We ran r²SCAN+rVV10 on a C atom (in a molecule with no bond to the surface; bonded to 3 H and C) of intact adsorbed HexSH on amorphous SiO2 surface with OH at an areal density of 4.1 nm⁻² (coverage 0.69 × 10¹⁴ cm⁻²) (remark: one small patch, and a learned potential made the glass; the surface is metastable, as it has a lower form) and found that its carbon–hydrogen bond length is 1.09 Å, its r(C-C) is 1.52 Å and its height h above the top non-H atom of the adsorbate-free slab is 1.5 Å.
When a C atom (in CH3; bonded to 3 H, and to Si of the surface) of reacted AlMe2Cl (split into CH3AlCl (on Si) and CH3 (on Si)) on unpassivated silicon (100) in the p(2×2) tilted-dimer structure (coverage 0.85 × 10¹⁴ cm⁻²) is calculated with r²SCAN+rVV10 (remark: other products may be lower), the carbon–hydrogen bond length is 1.09 Å, the C–Si bond length to the surface is 1.88 Å and the height h above the top non-H atom of the adsorbate-free slab is 1.5 Å.
We ran r²SCAN+rVV10 on a C atom (bonded to 3 H and C; one of 2 alike) of intact adsorbed ZnEt2 on bare a-InGaZnO4 surface (coverage 0.86 × 10¹⁴ cm⁻²) (remark: one small patch, and a learned potential made the glass; at best metastable, as a reacted form is lower) and found that its carbon–hydrogen bond length is 1.10 Å, its r(C-C) is 1.53 Å and its height h above the top non-H atom of the adsorbate-free slab is 0.0 Å.
We ran r²SCAN+rVV10 on a C atom (bonded to H and 2 O) of intact adsorbed HCOOH on Ru(0001), with a quarter layer of O in hcp hollows (2×2) (coverage 0.99 per nm²) and found that its carbon–hydrogen bond length is 1.09 Å, its d_min(C–O) is 1.23 Å, its C-O bond length (max) is 1.29 Å and its height h above the top non-H atom of the adsorbate-free slab is 2.0 Å.
We ran r²SCAN+rVV10 on a C atom (in C2H5; bonded to 3 H and C; one of 2 alike) of reacted AlEt3 (split into C2H5Al (on Co and Si) and 2 × C2H5 (on Si)) on pristine CoSi2(111) terminated by a complete Si–Co–Si triple layer (coverage 0.91 × 10¹⁴ cm⁻²) (remark: other products may be lower) and found that its carbon–hydrogen bond length is 1.09 Å, its r(C-C) is 1.52 Å and its height h above the top non-H atom of the adsorbate-free slab is 2.7 Å.
We ran r²SCAN+rVV10 on a C atom (bonded to H and 2 C) of intact adsorbed acetylacetone (enol) on Mo(110)-(2×1) with 0.5 ML of O in threefold hollow sites (coverage 0.89 × 10¹⁴ cm⁻²) (remark: at best metastable, as a reacted form is lower) and found that its carbon–hydrogen bond length is 1.08 Å, its minimum C–C bond length is 1.39 Å, its upper end of the C–C bond-length range is 1.41 Å and its height h above the top non-H atom of the adsorbate-free slab is 2.8 Å.
When a C atom (bonded to H, O and 2 C; C-O 1.41 Å, C-C 1.52 Å) of intact adsorbed Ti(OiPr)4 on hydroxylated (0001) surface of α-Al2O3 with a bridging OH density of 15.3 nm⁻² (coverage 0.73 × 10¹⁴ cm⁻²) is calculated with r²SCAN+rVV10, the carbon–hydrogen bond length is 1.10 Å and the height h above the top non-H atom of the adsorbate-free slab is 5.8 Å.
When a C atom (bonded to H, 2 C and Y; one of 15 alike) of gaseous tris(cyclopentadienyl)yttrium (YCp3) (gas phase, single molecule) is calculated with r²SCAN+rVV10, the carbon–hydrogen bond length is 1.08 Å, the minimum C–C bond length is 1.41 Å, the upper end of the C–C bond-length range is 1.42 Å and the carbon–yttrium bond length is 2.66 Å.
When a C atom (bonded to H, 2 C and Ru; one of 4 alike) of intact adsorbed tricarbonyl(1,3-cyclohexadiene)ruthenium on (-111)-oriented monoclinic HfO2 after surface hydroxylation (2.3 × 10¹⁴ terminal and 2.3 × 10¹⁴ bridging OH groups/cm²) (coverage 0.76 × 10¹⁴ cm⁻²) is calculated with r²SCAN+rVV10, the carbon–hydrogen bond length is 1.09 Å, the minimum C–C bond length is 1.43 Å, the upper end of the C–C bond-length range is 1.51 Å, the carbon–ruthenium bond length is 2.23 Å and the height h above the top non-H atom of the adsorbate-free slab is 3.7 Å.
We ran r²SCAN+rVV10 on a C atom (bonded to H, O and 2 C) of intact adsorbed iPrOH on bare (111)-oriented iridium surface (coverage 0.98 × 10¹⁴ cm⁻²) and found that its carbon–hydrogen bond length is 1.10 Å, its carbon–oxygen bond length is 1.47 Å, its r(C-C) is 1.51 Å and its height h above the top non-H atom of the adsorbate-free slab is 3.1 Å.
When a C atom (in C2H4O; bonded to 3 H and C) of reacted MeCHO (turned into C2H6NO (with NH2 from the slab, on Si)) on β-Si3N4(0001) with 6.0 NH2 and 6.0 NH per nm² (coverage 0.67 per nm²) is calculated with r²SCAN+rVV10 (remark: other products may be lower), the carbon–hydrogen bond length is 1.09 Å, the r(C-C) is 1.52 Å and the height h above the top non-H atom of the adsorbate-free slab is 1.9 Å.
When a C atom (bonded to H, C and N, and to Ru of the surface) of intact adsorbed pyridine on pristine RuAl(110) (coverage 1.00 × 10¹⁴ cm⁻²) is calculated with r²SCAN+rVV10, the carbon–hydrogen bond length is 1.09 Å, the r(C-C) is 1.43 Å, the carbon–nitrogen bond length is 1.44 Å, the C–Ru bond length to the surface is 2.28 Å and the height h above the top non-H atom of the adsorbate-free slab is 1.9 Å.
When a C atom (in C4H10Al; bonded to 3 H and C; one of 2 alike) of reacted AlEt3 (split into C4H10Al (on Ge) and C2H5 (on Si)) on Si0.5Ge0.5(100)-(2×1), with one H on each dimer atom (coverage 0.82 per nm²) is calculated with r²SCAN+rVV10 (remark: one random arrangement of the alloy; other products may be lower), the carbon–hydrogen bond length is 1.09 Å, the r(C-C) is 1.54 Å and the height h above the top non-H atom of the adsorbate-free slab is 3.4 Å.
When a C atom (bonded to 3 H and C) of gaseous toluene (gas phase, single molecule) is calculated with r²SCAN+rVV10, the carbon–hydrogen bond length is 1.09 Å and the r(C-C) is 1.50 Å.